Calculated properties

At the r2SCAN+U level, Ni₅O₈ in C2/m, #12 shows a net magnetic moment μ of 0.00 μB per atom.
According to r²SCAN, HgMgCa₄As₄ in P2₁, #4 has a net magnetic moment μ of 0.00 μB per atom.
At the PBEsol level, Mg3Ir2 in I4/mmm shows a net magnetic moment μ of 0.00 μB per atom.
At the r²SCAN level, Sn₅HgRh₄NbSc₄Li₅ in I4̄, #82 shows a net magnetic moment μ of 0.00 μB per atom.
At the PBEsol level, A15 GaNb₃ shows a net magnetic moment μ of 0.00 μB per atom.
At the r2SCAN+rVV10 level, NaMgSb in P4/nmm shows a net magnetic moment μ of 0.00 μB per atom.
At the r²SCAN level, AlFe₅VSi₃ in R3m, #160 shows a net magnetic moment μ of 0.00 μB per atom.
At the r²SCAN level, TaZrCN in P4/mmm, #123 shows a net magnetic moment μ of 0.00 μB per atom.
At the r²SCAN level, Mg2Rh2B in Cmmm shows a net magnetic moment μ of 0.00 μB per atom.
According to r²SCAN, Tl₂Ca in P6₃/mmc, #194 has a net magnetic moment μ of 0.00 μB per atom.
According to r2SCANh, Sc₇Sb₉S₂₄ in P1, #1 has a net magnetic moment μ of 0.00 μB per atom.
According to r2SCAN+rVV10, PbMo4Re2Se8 in P-1 has a net magnetic moment μ of 0.00 μB per atom.
According to r2SCAN+U, Ta₄Cu₂O₁₁ in P2/c, #13 has a net magnetic moment μ of 0.00 μB per atom.
According to r2SCANh, Ba₂TiTa₂O₁₂B₂ in R3̄, #148 has a net magnetic moment μ of 0.00 μB per atom.
According to PBEsol, W₂TaB in Cmcm, #63 has a net magnetic moment μ of 0.00 μB per atom.
At the r2SCAN+rVV10 level, SrPtH4 in Immm shows a net magnetic moment μ of 0.00 μB per atom.